Simulation summary

Task: estimate the RPBE//r²SCAN+rVV10 result for the reaction Si-H* + SiH3(NSi2H6) → Si-NSi2H6* + SiH4 (ligand's swap with surface hydrogen) on hydrogen-passivated Si(100)-2×1 surface with one H bonded to each dimer Si atom (1.18 nm² cell) (remark: not checked against measurements; the saddle covers only part of the step).
Answer: activation barrier (from the adsorbed state) 2.15 eV, transition-state energy (relative to the separated reactants) 2.50 eV, reverse barrier (from the adsorbed products) 1.81 eV and overall barrier (largest rise from any state to a later one, desorption included) 2.50 eV

Task: estimate the DFT-r2SCAN result for a Zn atom (bonded to 4 O; to 5 O without the defect; 2.29 Å from the defect) at an O vacancy (charge 0; the missing O was bonded to 2 In and 2 Zn; nearest metals In at 1.5 Å, Zn at 2.3 Å, In at 2.3 Å, Zn at 3.3 Å and Ga at 3.4 Å) in low-density a-InGaZnO4 (ρ = 5.24 g/cm³) (remark: such values missed their lab check; a learned potential made the glass).
Answer: quadrupole coupling C_Q of ⁶⁷Zn -23.9 MHz and field-gradient asymmetry η 0.77

Task: estimate the rev-vdW-DF2 result for HfI3 (P6_3/mcm) (remark: not checked against measurements; has imaginary modes).
Answer: formation energy (from solid Hf and I₂ gas) -1.16 eV per atom

Task: estimate the B2GP-PLYP-D3(BJ)//ωB97X-D3(BJ) result for the gas-phase dissociation MoO2Cl2(NMe3) → MoOCl2(NMe3) + O (remark: not checked against measurements; a ground state's spin is unsure).
Answer: bond dissociation energy at 0 K 5.96 eV

Q: What does r²SCAN-D4//ωB97X-D3(BJ) give for the gas-phase dissociative ionization e⁻ + AlMe2(OPh) → AlMe2 + OPh⁺ + 2 e⁻ (remark: not checked against measurements)?
A: The thermochemical threshold energy at 0 K is 12.89 eV.

Task: estimate the r²SCAN+rVV10//rev-vdW-DF2 result for tmeda adsorbed on Co/Si-terminated CoSi(100) precovered with 15.4 Si per nm² (1.56 nm² cell, tmeda: tetramethylethylenediamine) (remark: the same calculation in rev-vdW-DF2 missed its lab check on clean surfaces; the surface itself rearranges; an adsorbed state may be short-lived; the layer is metastable; the slab's lower magnetic state isn't used; the clean surface's cell may differ in width).
Answer: change in adsorption energy from the clean surface (positive if weaker) 0.94 eV

Q: What does LDA on r²SCAN+rVV10 geometries give for a short-circuited W(111)/wurtzite AlN(0001)/W(111) capacitor (8 cation planes thick, bcc W strained to fit the film, abrupt single-domain model) (remark: the same calculation in HSE06 missed its lab check)?
A: The electron barrier (interface that the polarization points away from) is 2.38 eV, the electron barrier (interface that the polarization points toward) is 2.17 eV, the hole barrier (interface that the polarization points away from) is 1.94 eV and the hole barrier (interface that the polarization points toward) is 2.14 eV.

Task: estimate the DFT-PBEsol result for the jump of one matrix rhenium atom into an adjacent vacant rhenium site in Re2Al (I4/mmm) (2.62 Å jump with fractional vector -0.5, 0.5, -0.16) (remark: not checked against measurements; not relaxed in its magnetic state).
Answer: energy barrier 2.07 eV